When the band of the Ge-Si stretch of SiH2 bonded to Ge and Si (mixed with the rock of SiH2 bonded to Ge and Si; rock of SiH3 bonded to Si; 2 modes per cell) at the reacting site after the step Si2H6(g) → Si2H5* + H* (at neighbouring atoms of two dimers in one row (bare Si and bare Ge)) on clean Si(001)-2×1 (2.4 nm² cell) is calculated with GGA-PBEsol (remark: the product may have lower forms), the mean length of the stretching bonds is 2.381 Å.
When the band of the Si-O stretch of O bonded to Hf and Si (mixed with the Hf-O stretch of O bonded to Hf and Si; one mode per cell) at the reacting site before the step Hf-O-H* + SiH3(NiPr2) → Hf-O-SiH3* + HNiPr2 (earlier: HfCl4 binds at O-H and loses Cl as HCl, then H2O replaces the grafted group's Cl with OH, releasing HCl (three times)) on α-cristobalite SiO2(101) with 4.9 single silanols per nm² (1.6 nm² cell) is calculated with GGA-PBEsol, the mean length of the stretching bonds is 1.619 Å.